Calculated properties

## orthorhombic InGa7P8 (No. 38), N incorporated on the P sublattice (site 3 of 4), 1 in every 16 substituted
PBEsol results
ΔE_sub: 1.06 eV

## Nb11ReAl4 (Cc), far pair
LDA results
N(E) within ~0.4 eV of EF: 1.130 states/eV per atom

## MgPd2Ga (Fm-3m), (110) surface, 6.5 Å film
r²SCAN+rVV10 results
remark: doubtful: it includes the strain energy of another functional's geometry
surface energy σ: 1.34 J m-2

## rhombohedral HfTiNi2 (No. 166), (11-20) slab, thickness t = 6.2 Å
HSE06 results
vacuum work function: 3.90 eV